{"compound": "molybdenite (MoS2)", "space_group": "P63/mmc", "system": "Mn_Mo", "method": "HSE06 hybrid DFT", "shortest Mn–S separation, defect charge +1 [Å]": 2.32, "Mn displacement from the ideal lattice site, charge state +1 [Å]": 0.02, "shortest Mn–S separation, defect charge 0 [Å]": 2.31, "Mn displacement from the ideal lattice site, charge state 0 [Å]": 0.11, "shortest Mn–S separation, defect charge -1 [Å]": 2.31, "Mn displacement from the ideal lattice site, charge state -1 [Å]": 0.10}